{"compound": "ZnMg₂O₃", "space_group": "P-3m1, no. 164", "system": "(0001) in-plane biaxial strain of -0.75%", "method": "DFT-PBEsol", "εzz (z normal to the (0001) plane) [%]": 0.402}
{"compound": "Ga₃InSe₃S", "space_group": "P3m1, no. 156", "system": "(0001) in-plane biaxial strain of +2.25%", "method": "PBE+D3(BJ)", "εzz (z normal to the (0001) plane) [%]": -1.534}